GdVO3 (Pnma); r²SCAN, Reuss's bound at 300 K; bulk modulus in the Reuss approximation at T = 300 K from the r2SCAN meta-GGA: 183.0 GPa